DFT results

GaAl3O6 (P-1), neutral Al vacancy by r2SCAN with the RPA's correction => energy of a vacancy of Al with the RPA's correction 13.36 eV